Relaxed structures from a DFT study of the etch step *ReF4 + *F → ReF5(g) (the Re is an adatom, and takes F from the terrace) on Re(0001) with 8.6 F per nm² on its terrace

They can include metastable forms and reference structures, such as a clean host or a free molecule. Learned potentials proposed many of the starting structures, and made any amorphous part.

A slab (F13Re65), relaxed in r2SCAN+rVV10 with the first 32 atoms held:
78
Lattice="11.006 0 0 -5.503 9.5315 0 0 0 22.5" pbc="T T F"
Re 0 1.589 6
Re 2.752 1.589 6
Re 5.503 1.589 6
Re 8.255 1.589 6
Re -1.376 3.971 6
Re 1.376 3.971 6
Re 4.127 3.971 6
Re 6.879 3.971 6
Re -2.752 6.354 6
Re 0 6.354 6
Re 2.752 6.354 6
Re 5.503 6.354 6
Re -4.127 8.737 6
Re -1.376 8.737 6
Re 1.376 8.737 6
Re 4.127 8.737 6
Re 1.376 0.794 8.226
Re 4.127 0.794 8.226
Re 6.879 0.794 8.226
Re 9.63 0.794 8.226
Re 0 3.177 8.226
Re 2.752 3.177 8.226
Re 5.503 3.177 8.226
Re 8.255 3.177 8.226
Re -1.376 5.56 8.226
Re 1.376 5.56 8.226
Re 4.127 5.56 8.226
Re 6.879 5.56 8.226
Re -2.752 7.943 8.226
Re 0 7.943 8.226
Re 2.752 7.943 8.226
Re 5.503 7.943 8.226
Re 0.001 1.575 10.465
Re 2.747 1.57 10.522
Re 8.245 1.579 10.542
Re -1.383 3.978 10.538
Re 1.369 3.974 10.521
Re 4.142 3.979 10.515
Re 6.871 3.97 10.519
Re 2.749 6.347 10.514
Re 5.488 6.337 10.529
Re -2.742 6.35 10.516
Re -0.006 6.352 10.525
Re -1.382 8.743 10.518
Re 1.376 8.747 10.541
Re 4.127 8.731 10.527
Re -4.125 8.758 10.541
Re 5.505 1.586 10.557
Re 2.779 3.154 12.537
Re 4.129 0.902 12.641
Re 9.687 0.863 12.613
Re 0.004 3.149 12.644
Re 5.406 3.127 12.638
Re 8.286 3.143 12.569
Re 1.391 5.603 12.634
Re 6.881 5.652 12.6
Re -2.829 7.892 12.604
Re 0.017 7.923 12.562
Re 2.741 7.88 12.588
Re 5.6 7.88 12.594
Re 6.86 0.807 12.702
Re -1.369 5.584 12.656
Re 1.341 0.841 12.797
Re 4.09 5.56 12.752
F 6.872 4.008 14.007
F -1.419 8.721 14.019
F 4.199 8.705 14.009
F 8.245 1.567 14.181
F 1.362 8.693 14.152
F 4.186 2.358 14.332
F -4.122 7.171 14.303
F 4.277 5.523 14.646
F 1.559 0.583 14.66
Re 0.063 4.264 14.776
F -1.396 5.617 14.818
F 1.361 5.759 14.789
F -1.174 3.248 15.712
F 1.418 3.371 15.658

A slab (F13Re65, net moment 1 μB), relaxed in r2SCAN+rVV10 with the first 32 atoms held:
78
Lattice="11.006 0 0 -5.503 9.5315 0 0 0 22.5" pbc="T T F"
Re 0 1.589 6
Re 2.752 1.589 6
Re 5.503 1.589 6
Re 8.255 1.589 6
Re -1.376 3.971 6
Re 1.376 3.971 6
Re 4.127 3.971 6
Re 6.879 3.971 6
Re -2.752 6.354 6
Re 0 6.354 6
Re 2.752 6.354 6
Re 5.503 6.354 6
Re -4.127 8.737 6
Re -1.376 8.737 6
Re 1.376 8.737 6
Re 4.127 8.737 6
Re 1.376 0.794 8.226
Re 4.127 0.794 8.226
Re 6.879 0.794 8.226
Re 9.63 0.794 8.226
Re 0 3.177 8.226
Re 2.752 3.177 8.226
Re 5.503 3.177 8.226
Re 8.255 3.177 8.226
Re -1.376 5.56 8.226
Re 1.376 5.56 8.226
Re 4.127 5.56 8.226
Re 6.879 5.56 8.226
Re -2.752 7.943 8.226
Re 0 7.943 8.226
Re 2.752 7.943 8.226
Re 5.503 7.943 8.226
Re 0.002 1.574 10.471
Re 2.747 1.566 10.524
Re 8.245 1.579 10.545
Re -1.378 3.977 10.542
Re 1.368 3.973 10.518
Re 4.144 3.981 10.516
Re 6.872 3.971 10.522
Re 2.75 6.347 10.512
Re 5.487 6.337 10.527
Re -2.744 6.352 10.512
Re -0.006 6.353 10.514
Re -1.382 8.742 10.519
Re 1.376 8.745 10.543
Re 4.127 8.731 10.524
Re -4.124 8.757 10.545
Re 5.505 1.587 10.557
Re 2.77 3.158 12.53
Re 4.13 0.902 12.645
Re 9.687 0.858 12.612
Re 5.403 3.122 12.641
Re 8.293 3.145 12.578
Re -1.372 5.581 12.633
Re 1.385 5.595 12.612
Re 6.878 5.649 12.594
Re -2.828 7.884 12.613
Re 0.007 7.915 12.56
Re 2.749 7.872 12.589
Re 5.599 7.879 12.595
Re 6.859 0.806 12.692
Re 0.007 3.142 12.667
Re 1.343 0.839 12.809
Re 4.089 5.559 12.759
F 6.879 4.011 14.006
F -1.419 8.713 14.024
F 4.201 8.703 14.014
F 1.367 8.676 14.131
F 8.24 1.566 14.175
F 4.218 2.331 14.338
F -4.118 7.205 14.302
F 4.278 5.51 14.65
F 1.563 0.567 14.666
Re 0.058 4.181 14.835
F -1.382 5.565 14.793
F 1.336 5.698 14.772
F 1.423 3.312 15.734
F -1.19 3.207 15.805

A slab (F13Re65), relaxed in r2SCAN+rVV10 with the first 32 atoms held:
78
Lattice="11.006 0 0 -5.503 9.5315 0 0 0 22.5" pbc="T T F"
Re 0 1.589 6
Re 2.752 1.589 6
Re 5.503 1.589 6
Re 8.255 1.589 6
Re -1.376 3.971 6
Re 1.376 3.971 6
Re 4.127 3.971 6
Re 6.879 3.971 6
Re -2.752 6.354 6
Re 0 6.354 6
Re 2.752 6.354 6
Re 5.503 6.354 6
Re -4.127 8.737 6
Re -1.376 8.737 6
Re 1.376 8.737 6
Re 4.127 8.737 6
Re 1.376 0.794 8.226
Re 4.127 0.794 8.226
Re 6.879 0.794 8.226
Re 9.63 0.794 8.226
Re 0 3.177 8.226
Re 2.752 3.177 8.226
Re 5.503 3.177 8.226
Re 8.255 3.177 8.226
Re -1.376 5.56 8.226
Re 1.376 5.56 8.226
Re 4.127 5.56 8.226
Re 6.879 5.56 8.226
Re -2.752 7.943 8.226
Re 0 7.943 8.226
Re 2.752 7.943 8.226
Re 5.503 7.943 8.226
Re 2.743 1.578 10.445
Re -0.003 1.56 10.507
Re 5.516 1.583 10.492
Re -1.4 3.98 10.497
Re 1.378 3.975 10.498
Re 4.124 3.979 10.534
Re 6.886 3.966 10.519
Re -2.73 6.341 10.547
Re 5.494 6.346 10.519
Re -0.004 6.36 10.517
Re 2.756 6.36 10.534
Re -1.368 8.728 10.509
Re 4.128 8.737 10.52
Re -4.119 8.761 10.541
Re 8.249 1.574 10.555
Re 1.385 8.738 10.551
Re 0.004 3.152 12.501
Re 4.118 0.846 12.55
Re 2.774 3.107 12.649
Re 5.474 3.144 12.561
Re 8.369 3.137 12.649
Re 1.357 5.549 12.606
Re 6.878 5.662 12.621
Re -2.839 7.884 12.61
Re 5.567 7.906 12.571
Re 6.826 0.856 12.726
Re 9.623 0.91 12.654
Re -1.325 5.536 12.74
Re 4.12 5.606 12.655
Re 0.094 7.904 12.658
Re 2.655 7.915 12.664
Re 1.385 0.841 12.786
F 6.88 3.992 14.006
F -1.414 8.748 14.001
F 4.156 8.726 14.012
F 9.389 2.246 14.343
F -4.041 7.1 14.307
F 1.382 7.918 14.363
F 1.233 0.503 14.642
F 6.907 1.006 14.62
F -1.51 5.59 14.634
Re 2.875 4.169 14.78
F 1.37 5.419 14.814
F 4.125 5.718 14.793
F 4.313 3.315 15.592
F 1.72 3.096 15.734

A slab (F13Re65, net moment 0.9 μB), relaxed in r2SCAN+rVV10 with the first 32 atoms held:
78
Lattice="11.006 0 0 -5.503 9.5315 0 0 0 22.5" pbc="T T F"
Re 0 1.589 6
Re 2.752 1.589 6
Re 5.503 1.589 6
Re 8.255 1.589 6
Re -1.376 3.971 6
Re 1.376 3.971 6
Re 4.127 3.971 6
Re 6.879 3.971 6
Re -2.752 6.354 6
Re 0 6.354 6
Re 2.752 6.354 6
Re 5.503 6.354 6
Re -4.127 8.737 6
Re -1.376 8.737 6
Re 1.376 8.737 6
Re 4.127 8.737 6
Re 1.376 0.794 8.226
Re 4.127 0.794 8.226
Re 6.879 0.794 8.226
Re 9.63 0.794 8.226
Re 0 3.177 8.226
Re 2.752 3.177 8.226
Re 5.503 3.177 8.226
Re 8.255 3.177 8.226
Re -1.376 5.56 8.226
Re 1.376 5.56 8.226
Re 4.127 5.56 8.226
Re 6.879 5.56 8.226
Re -2.752 7.943 8.226
Re 0 7.943 8.226
Re 2.752 7.943 8.226
Re 5.503 7.943 8.226
Re 2.742 1.576 10.449
Re -0.004 1.558 10.511
Re 5.514 1.582 10.496
Re -1.401 3.979 10.499
Re 1.381 3.973 10.501
Re 4.12 3.98 10.531
Re 6.885 3.967 10.518
Re -2.729 6.339 10.546
Re 5.494 6.349 10.515
Re -0.004 6.36 10.516
Re 2.756 6.363 10.523
Re -1.369 8.727 10.506
Re 4.127 8.737 10.52
Re -4.121 8.759 10.541
Re 8.247 1.572 10.557
Re 1.384 8.737 10.555
Re 0.005 3.155 12.504
Re 4.118 0.841 12.553
Re 5.465 3.144 12.56
Re 8.366 3.134 12.65
Re 1.357 5.545 12.593
Re 4.117 5.597 12.631
Re 6.876 5.661 12.619
Re -2.838 7.883 12.608
Re 5.565 7.901 12.578
Re 6.824 0.854 12.733
Re 9.622 0.908 12.657
Re 2.771 3.099 12.665
Re -1.326 5.536 12.746
Re 0.09 7.899 12.658
Re 2.661 7.904 12.666
Re 1.382 0.834 12.789
F 6.87 3.992 14.003
F -1.415 8.744 14.003
F 4.157 8.718 14.016
F 9.383 2.242 14.344
F -4.049 7.107 14.304
F 1.382 7.923 14.355
F 1.226 0.493 14.642
F 6.909 1.008 14.623
F -1.515 5.591 14.636
Re 2.839 4.083 14.835
F 1.391 5.417 14.786
F 4.119 5.613 14.77
F 4.254 3.212 15.68
F 1.636 3.087 15.822

A slab (F13Re65), relaxed in r2SCAN+rVV10 with the first 32 atoms held:
78
Lattice="11.006 0 0 -5.503 9.5315 0 0 0 22.5" pbc="T T F"
Re 0 1.589 6
Re 2.752 1.589 6
Re 5.503 1.589 6
Re 8.255 1.589 6
Re -1.376 3.971 6
Re 1.376 3.971 6
Re 4.127 3.971 6
Re 6.879 3.971 6
Re -2.752 6.354 6
Re 0 6.354 6
Re 2.752 6.354 6
Re 5.503 6.354 6
Re -4.127 8.737 6
Re -1.376 8.737 6
Re 1.376 8.737 6
Re 4.127 8.737 6
Re 1.376 0.794 8.226
Re 4.127 0.794 8.226
Re 6.879 0.794 8.226
Re 9.63 0.794 8.226
Re 0 3.177 8.226
Re 2.752 3.177 8.226
Re 5.503 3.177 8.226
Re 8.255 3.177 8.226
Re -1.376 5.56 8.226
Re 1.376 5.56 8.226
Re 4.127 5.56 8.226
Re 6.879 5.56 8.226
Re -2.752 7.943 8.226
Re 0 7.943 8.226
Re 2.752 7.943 8.226
Re 5.503 7.943 8.226
Re -0.01 1.568 10.474
Re 2.772 1.597 10.493
Re 5.518 1.589 10.529
Re -1.389 3.993 10.453
Re 1.359 3.951 10.524
Re 6.877 3.959 10.52
Re 2.751 6.338 10.517
Re -2.751 6.357 10.531
Re 0.001 6.36 10.499
Re 5.494 6.36 10.508
Re -4.105 8.707 10.482
Re 1.364 8.755 10.487
Re 4.123 8.765 10.517
Re 8.27 1.618 10.567
Re 4.107 3.979 10.567
Re -1.355 8.732 10.577
Re 1.353 0.834 12.471
Re 2.764 7.838 12.53
Re 5.509 8.026 12.539
Re 4.041 0.747 12.635
Re 7.023 0.733 12.609
Re 5.483 3.302 12.602
Re -1.325 5.531 12.56
Re 1.332 5.544 12.597
Re 6.854 5.561 12.555
Re -0.128 3.11 12.669
Re 2.758 3.155 12.65
Re 8.259 3.209 12.737
Re 0.086 7.909 12.727
Re -2.753 8.08 12.69
Re 4.257 5.621 12.818
Re 9.624 0.692 12.959
F 5.515 1.592 13.958
F -2.742 6.347 14.031
F 3.51 6.833 14.326
F 8.198 0.515 14.421
F 5.173 4.571 14.38
F 5.154 9.196 14.403
F -2.408 9.327 14.358
F 7.933 3.175 14.613
F -0.066 8.02 14.616
F 2.838 3.118 14.776
Re 0.901 3.582 14.78
F 1.36 5.498 14.761
F 0.794 1.97 15.68
F -0.574 4.244 15.68

A slab (F13Re65, net moment 1 μB), relaxed in r2SCAN+rVV10 with the first 32 atoms held:
78
Lattice="11.006 0 0 -5.503 9.5315 0 0 0 22.5" pbc="T T F"
Re 0 1.589 6
Re 2.752 1.589 6
Re 5.503 1.589 6
Re 8.255 1.589 6
Re -1.376 3.971 6
Re 1.376 3.971 6
Re 4.127 3.971 6
Re 6.879 3.971 6
Re -2.752 6.354 6
Re 0 6.354 6
Re 2.752 6.354 6
Re 5.503 6.354 6
Re -4.127 8.737 6
Re -1.376 8.737 6
Re 1.376 8.737 6
Re 4.127 8.737 6
Re 1.376 0.794 8.226
Re 4.127 0.794 8.226
Re 6.879 0.794 8.226
Re 9.63 0.794 8.226
Re 0 3.177 8.226
Re 2.752 3.177 8.226
Re 5.503 3.177 8.226
Re 8.255 3.177 8.226
Re -1.376 5.56 8.226
Re 1.376 5.56 8.226
Re 4.127 5.56 8.226
Re 6.879 5.56 8.226
Re -2.752 7.943 8.226
Re 0 7.943 8.226
Re 2.752 7.943 8.226
Re 5.503 7.943 8.226
Re -0.011 1.567 10.476
Re 2.774 1.597 10.493
Re 5.518 1.589 10.53
Re 1.356 3.95 10.521
Re -1.39 3.994 10.456
Re 6.877 3.959 10.521
Re 2.753 6.339 10.516
Re -2.751 6.357 10.533
Re 0.002 6.36 10.499
Re 5.493 6.359 10.51
Re -4.107 8.706 10.482
Re 1.364 8.755 10.488
Re 4.123 8.764 10.518
Re 8.27 1.617 10.568
Re 4.11 3.979 10.564
Re -1.357 8.732 10.579
Re 1.349 0.835 12.471
Re 2.765 7.841 12.534
Re 5.511 8.022 12.541
Re 4.037 0.747 12.636
Re 7.025 0.734 12.611
Re 2.753 3.159 12.632
Re 5.481 3.303 12.607
Re -1.327 5.53 12.569
Re 1.335 5.548 12.592
Re 6.854 5.563 12.555
Re -0.117 3.114 12.66
Re 8.257 3.209 12.735
Re 0.085 7.91 12.725
Re -2.754 8.078 12.693
Re 4.249 5.617 12.824
Re 9.623 0.693 12.959
F 5.513 1.593 13.958
F -2.744 6.348 14.036
F 3.515 6.84 14.329
F 8.198 0.513 14.422
F 5.157 4.562 14.385
F 5.16 9.203 14.402
F -2.407 9.328 14.358
F 7.933 3.172 14.61
F -0.067 8.019 14.614
F 1.362 5.501 14.745
F 2.776 3.116 14.759
Re 0.837 3.597 14.817
F -0.62 4.285 15.735
F 0.705 2.009 15.763

A slab (F13Re65, net moment 1 μB), relaxed in r2SCAN+rVV10 with the first 32 atoms held:
78
Lattice="11.006 0 0 -5.503 9.5315 0 0 0 22.5" pbc="T T F"
Re 0 1.589 6
Re 2.752 1.589 6
Re 5.503 1.589 6
Re 8.255 1.589 6
Re -1.376 3.971 6
Re 1.376 3.971 6
Re 4.127 3.971 6
Re 6.879 3.971 6
Re -2.752 6.354 6
Re 0 6.354 6
Re 2.752 6.354 6
Re 5.503 6.354 6
Re -4.127 8.737 6
Re -1.376 8.737 6
Re 1.376 8.737 6
Re 4.127 8.737 6
Re 1.376 0.794 8.226
Re 4.127 0.794 8.226
Re 6.879 0.794 8.226
Re 9.63 0.794 8.226
Re 0 3.177 8.226
Re 2.752 3.177 8.226
Re 5.503 3.177 8.226
Re 8.255 3.177 8.226
Re -1.376 5.56 8.226
Re 1.376 5.56 8.226
Re 4.127 5.56 8.226
Re 6.879 5.56 8.226
Re -2.752 7.943 8.226
Re 0 7.943 8.226
Re 2.752 7.943 8.226
Re 5.503 7.943 8.226
Re 0.002 1.574 10.47
Re 2.748 1.565 10.524
Re 8.245 1.58 10.544
Re -1.377 3.977 10.542
Re 1.368 3.972 10.519
Re 4.145 3.98 10.515
Re 6.872 3.973 10.522
Re 2.75 6.348 10.512
Re 5.485 6.338 10.527
Re -2.744 6.352 10.511
Re -0.005 6.353 10.514
Re -1.382 8.742 10.517
Re 1.376 8.745 10.542
Re 4.127 8.731 10.524
Re -4.125 8.757 10.546
Re 5.505 1.588 10.559
Re 2.763 3.163 12.525
Re 9.687 0.858 12.612
Re 5.402 3.12 12.646
Re 8.294 3.143 12.58
Re -1.374 5.582 12.634
Re 1.384 5.599 12.614
Re 6.877 5.646 12.59
Re -2.827 7.883 12.616
Re 0.004 7.917 12.557
Re 2.752 7.871 12.588
Re 5.6 7.879 12.597
Re 6.862 0.807 12.691
Re 4.131 0.905 12.651
Re 0.006 3.142 12.668
Re 1.345 0.842 12.807
Re 4.089 5.556 12.757
F 6.88 4.012 14.005
F -1.419 8.712 14.026
F 4.201 8.702 14.014
F 1.368 8.676 14.126
F 8.239 1.566 14.179
F -4.117 7.224 14.302
F 4.289 2.29 14.353
F 4.281 5.52 14.649
F 1.556 0.562 14.664
Re 0.059 4.185 14.834
F -1.386 5.565 14.794
F 1.335 5.704 14.771
F 1.432 3.318 15.724
F -1.184 3.208 15.808

A slab (F13Re65, net moment 1.1 μB), relaxed in r2SCAN+rVV10 with the first 32 atoms held:
78
Lattice="11.006 0 0 -5.503 9.5315 0 0 0 22.5" pbc="T T F"
Re 0 1.589 6
Re 2.752 1.589 6
Re 5.503 1.589 6
Re 8.255 1.589 6
Re -1.376 3.971 6
Re 1.376 3.971 6
Re 4.127 3.971 6
Re 6.879 3.971 6
Re -2.752 6.354 6
Re 0 6.354 6
Re 2.752 6.354 6
Re 5.503 6.354 6
Re -4.127 8.737 6
Re -1.376 8.737 6
Re 1.376 8.737 6
Re 4.127 8.737 6
Re 1.376 0.794 8.226
Re 4.127 0.794 8.226
Re 6.879 0.794 8.226
Re 9.63 0.794 8.226
Re 0 3.177 8.226
Re 2.752 3.177 8.226
Re 5.503 3.177 8.226
Re 8.255 3.177 8.226
Re -1.376 5.56 8.226
Re 1.376 5.56 8.226
Re 4.127 5.56 8.226
Re 6.879 5.56 8.226
Re -2.752 7.943 8.226
Re 0 7.943 8.226
Re 2.752 7.943 8.226
Re 5.503 7.943 8.226
Re 0.005 1.557 10.452
Re 2.745 1.587 10.527
Re -1.387 3.99 10.511
Re 1.377 3.965 10.541
Re 4.126 3.973 10.515
Re 6.87 3.974 10.529
Re 5.49 6.34 10.528
Re -2.741 6.351 10.519
Re -0.01 6.355 10.516
Re 2.76 6.352 10.502
Re -1.382 8.742 10.531
Re 4.139 8.726 10.5
Re -4.124 8.753 10.544
Re 5.504 1.586 10.578
Re 8.237 1.58 10.558
Re 1.372 8.755 10.557
Re 2.742 7.913 12.54
Re 4.076 0.855 12.599
Re 9.662 0.863 12.568
Re -0.015 3.122 12.605
Re 8.325 3.15 12.597
Re 2.759 3.177 12.644
Re 5.423 3.188 12.596
Re -1.343 5.527 12.647
Re 1.413 5.648 12.589
Re 6.896 5.642 12.594
Re -2.815 7.87 12.619
Re 0.014 7.899 12.591
Re 5.601 7.879 12.607
Re 4.124 5.545 12.746
Re 1.367 0.827 12.77
Re 6.879 0.794 12.823
F 6.891 4.023 14.006
F -1.43 8.707 14.029
F 4.186 8.725 13.983
F 5.421 1.64 14.212
F 8.283 1.607 14.245
F 1.357 8.65 14.204
F -4.147 7.218 14.302
F 1.454 0.51 14.643
F 4.287 5.682 14.641
Re 0.563 4.063 14.735
F 1.468 5.813 14.716
F 2.359 3.267 14.917
F -1.066 5.183 14.936
F -0.135 2.781 15.88

A slab (F8Re64), relaxed in r2SCAN+rVV10 with the first 32 atoms held:
72
Lattice="11.006 0 0 -5.503 9.5315 0 0 0 22.5" pbc="T T F"
Re 0 1.589 6
Re 2.752 1.589 6
Re 5.503 1.589 6
Re 8.255 1.589 6
Re -1.376 3.971 6
Re 1.376 3.971 6
Re 4.127 3.971 6
Re 6.879 3.971 6
Re -2.752 6.354 6
Re 0 6.354 6
Re 2.752 6.354 6
Re 5.503 6.354 6
Re -4.127 8.737 6
Re -1.376 8.737 6
Re 1.376 8.737 6
Re 4.127 8.737 6
Re 1.376 0.794 8.226
Re 4.127 0.794 8.226
Re 6.879 0.794 8.226
Re 9.63 0.794 8.226
Re 0 3.177 8.226
Re 2.752 3.177 8.226
Re 5.503 3.177 8.226
Re 8.255 3.177 8.226
Re -1.376 5.56 8.226
Re 1.376 5.56 8.226
Re 4.127 5.56 8.226
Re 6.879 5.56 8.226
Re -2.752 7.943 8.226
Re 0 7.943 8.226
Re 2.752 7.943 8.226
Re 5.503 7.943 8.226
Re 0.006 1.58 10.517
Re 2.751 1.575 10.506
Re 8.251 1.587 10.539
Re -1.38 3.977 10.505
Re 1.376 3.972 10.479
Re 4.139 3.98 10.501
Re 6.878 3.975 10.532
Re -2.752 6.353 10.504
Re -0.007 6.361 10.513
Re 2.765 6.359 10.509
Re 4.129 8.735 10.515
Re -4.137 8.769 10.546
Re 5.51 1.583 10.558
Re 5.477 6.341 10.551
Re -1.378 8.738 10.554
Re 1.369 8.745 10.566
Re 2.728 3.192 12.547
Re 4.07 0.857 12.617
Re 9.641 0.865 12.592
Re -0.001 3.178 12.569
Re 5.434 3.191 12.583
Re 8.327 3.152 12.618
Re -1.332 5.547 12.583
Re 1.388 5.526 12.566
Re 6.909 5.653 12.621
Re -2.824 7.88 12.594
Re 2.725 7.89 12.572
Re 5.599 7.888 12.61
Re 6.931 0.823 12.707
Re 0.028 7.853 12.662
Re 1.39 0.852 12.813
Re 4.075 5.529 12.802
F 6.896 4.016 14.034
F -1.444 8.696 14.045
F 4.184 8.73 14.009
F 5.489 1.621 14.156
F 1.404 8.713 14.179
F 6.807 7.148 14.312
F 1.347 0.513 14.686
F 4.357 5.707 14.677

A slab (F13Re65, net moment 1.2 μB), relaxed in r2SCAN+rVV10 with the first 32 atoms held:
78
Lattice="11.006 0 0 -5.503 9.5315 0 0 0 22.5" pbc="T T F"
Re 0 1.589 6
Re 2.752 1.589 6
Re 5.503 1.589 6
Re 8.255 1.589 6
Re -1.376 3.971 6
Re 1.376 3.971 6
Re 4.127 3.971 6
Re 6.879 3.971 6
Re -2.752 6.354 6
Re 0 6.354 6
Re 2.752 6.354 6
Re 5.503 6.354 6
Re -4.127 8.737 6
Re -1.376 8.737 6
Re 1.376 8.737 6
Re 4.127 8.737 6
Re 1.376 0.794 8.226
Re 4.127 0.794 8.226
Re 6.879 0.794 8.226
Re 9.63 0.794 8.226
Re 0 3.177 8.226
Re 2.752 3.177 8.226
Re 5.503 3.177 8.226
Re 8.255 3.177 8.226
Re -1.376 5.56 8.226
Re 1.376 5.56 8.226
Re 4.127 5.56 8.226
Re 6.879 5.56 8.226
Re -2.752 7.943 8.226
Re 0 7.943 8.226
Re 2.752 7.943 8.226
Re 5.503 7.943 8.226
Re 0.003 1.599 10.513
Re 2.725 1.59 10.454
Re 5.528 1.597 10.538
Re -1.365 3.969 10.513
Re 4.131 3.982 10.54
Re 6.891 3.966 10.535
Re -0.012 6.331 10.454
Re 5.478 6.341 10.487
Re -2.762 6.362 10.534
Re 2.763 6.351 10.54
Re -4.127 8.725 10.535
Re -1.405 8.72 10.472
Re 4.128 8.75 10.535
Re 1.395 8.754 10.538
Re 8.255 1.588 10.6
Re 1.367 3.967 10.553
Re 4.146 0.759 12.471
Re -0.02 7.976 12.472
Re 1.428 0.729 12.582
Re 9.74 0.861 12.621
Re 2.83 3.05 12.649
Re 5.477 3.192 12.638
Re 8.368 3.237 12.621
Re -1.406 5.637 12.581
Re 6.813 5.632 12.573
Re 1.305 5.691 12.649
Re 5.533 7.849 12.576
Re 2.754 7.911 12.638
Re 0.032 3.195 12.658
Re 4.071 5.527 12.652
Re 6.874 0.792 12.79
Re -2.711 7.965 12.962
F 6.912 4.056 14.06
F 4.216 8.719 14.06
F 8.353 1.642 14.167
F 5.51 1.67 14.206
F 1.448 8.699 14.202
F 6.795 7.113 14.291
F -1.66 6.813 14.399
F -3.179 9.458 14.396
Re 2.028 4.348 14.683
F 3.039 2.654 14.784
F 0.308 3.355 14.842
F 3.758 5.347 14.844
F 1.066 6.071 14.784
F 2.008 4.337 16.573

A slab (F13Re65, net moment 1.1 μB), relaxed in r2SCAN+rVV10 with the first 32 atoms held:
78
Lattice="11.006 0 0 -5.503 9.5315 0 0 0 22.5" pbc="T T F"
Re 0 1.589 6
Re 2.752 1.589 6
Re 5.503 1.589 6
Re 8.255 1.589 6
Re -1.376 3.971 6
Re 1.376 3.971 6
Re 4.127 3.971 6
Re 6.879 3.971 6
Re -2.752 6.354 6
Re 0 6.354 6
Re 2.752 6.354 6
Re 5.503 6.354 6
Re -4.127 8.737 6
Re -1.376 8.737 6
Re 1.376 8.737 6
Re 4.127 8.737 6
Re 1.376 0.794 8.226
Re 4.127 0.794 8.226
Re 6.879 0.794 8.226
Re 9.63 0.794 8.226
Re 0 3.177 8.226
Re 2.752 3.177 8.226
Re 5.503 3.177 8.226
Re 8.255 3.177 8.226
Re -1.376 5.56 8.226
Re 1.376 5.56 8.226
Re 4.127 5.56 8.226
Re 6.879 5.56 8.226
Re -2.752 7.943 8.226
Re 0 7.943 8.226
Re 2.752 7.943 8.226
Re 5.503 7.943 8.226
Re 2.74 1.596 10.438
Re 0 6.341 10.437
Re -0.015 1.606 10.51
Re 5.512 1.6 10.507
Re 8.254 1.588 10.514
Re -1.368 3.95 10.51
Re 1.375 3.971 10.543
Re 4.134 3.99 10.535
Re 6.863 3.959 10.546
Re 5.492 6.348 10.529
Re -2.768 6.377 10.521
Re 2.771 6.351 10.535
Re -4.116 8.711 10.521
Re -1.385 8.732 10.472
Re 1.391 8.74 10.506
Re 4.109 8.73 10.547
Re 4.158 0.739 12.531
Re 1.371 0.766 12.511
Re -1.405 5.568 12.513
Re -0.033 7.995 12.529
Re 6.803 0.75 12.623
Re 9.735 0.76 12.645
Re 8.276 3.284 12.643
Re 6.981 5.5 12.608
Re 5.502 8.062 12.609
Re 2.837 3.042 12.672
Re 0.032 3.195 12.667
Re 5.49 3.163 12.741
Re 4.032 5.505 12.665
Re 1.3 5.702 12.672
Re 2.732 7.939 12.741
Re -2.721 7.961 12.873
F 8.291 1.61 14.03
F 5.586 6.402 13.975
F -0.052 9.505 14.25
F 8.199 4.708 14.309
F 5.41 9.503 14.311
F 5.7 3.178 14.626
F 2.85 8.113 14.626
Re 1.808 4.221 14.701
F -2.914 7.848 14.724
F 2.883 2.572 14.805
F 0.088 3.228 14.827
F 3.528 5.214 14.808
F 0.918 5.977 14.805
F 1.838 4.24 16.581

A slab (F13Re65, net moment 1.2 μB), relaxed in r2SCAN+rVV10 with the first 32 atoms held:
78
Lattice="11.006 0 0 -5.503 9.5315 0 0 0 22.5" pbc="T T F"
Re 0 1.589 6
Re 2.752 1.589 6
Re 5.503 1.589 6
Re 8.255 1.589 6
Re -1.376 3.971 6
Re 1.376 3.971 6
Re 4.127 3.971 6
Re 6.879 3.971 6
Re -2.752 6.354 6
Re 0 6.354 6
Re 2.752 6.354 6
Re 5.503 6.354 6
Re -4.127 8.737 6
Re -1.376 8.737 6
Re 1.376 8.737 6
Re 4.127 8.737 6
Re 1.376 0.794 8.226
Re 4.127 0.794 8.226
Re 6.879 0.794 8.226
Re 9.63 0.794 8.226
Re 0 3.177 8.226
Re 2.752 3.177 8.226
Re 5.503 3.177 8.226
Re 8.255 3.177 8.226
Re -1.376 5.56 8.226
Re 1.376 5.56 8.226
Re 4.127 5.56 8.226
Re 6.879 5.56 8.226
Re -2.752 7.943 8.226
Re 0 7.943 8.226
Re 2.752 7.943 8.226
Re 5.503 7.943 8.226
Re 0.011 1.596 10.511
Re 2.735 1.575 10.472
Re 5.522 1.587 10.547
Re -1.367 3.976 10.515
Re 1.369 3.968 10.521
Re 4.132 3.985 10.538
Re 6.887 3.968 10.546
Re -2.744 6.349 10.532
Re -0.022 6.341 10.467
Re 2.765 6.343 10.525
Re 5.485 6.347 10.517
Re -1.381 8.732 10.493
Re 1.381 8.749 10.516
Re 4.132 8.744 10.529
Re -4.132 8.752 10.532
Re 8.258 1.592 10.568
Re 4.09 0.799 12.524
Re 0.01 7.93 12.544
Re 9.693 0.869 12.594
Re 2.827 3.073 12.634
Re 0.046 3.204 12.632
Re 5.476 3.203 12.606
Re 8.358 3.208 12.629
Re 1.326 5.706 12.621
Re 6.847 5.651 12.605
Re -2.85 7.889 12.631
Re 2.72 7.94 12.569
Re 5.564 7.876 12.611
Re 6.892 0.73 12.7
Re 1.365 0.806 12.738
Re -1.377 5.54 12.733
Re 4.089 5.528 12.692
F 6.896 4.042 14.044
F -1.41 8.696 14.017
F 4.16 8.717 14.021
F 5.491 1.586 14.113
F 8.318 1.603 14.155
F -4.058 7.181 14.301
F 1.349 0.595 14.63
F -1.537 5.678 14.625
Re 2.111 4.432 14.678
F 3.137 2.75 14.782
F 0.389 3.424 14.798
F 1.218 6.2 14.774
F 3.843 5.411 14.863
F 2.022 4.399 16.56
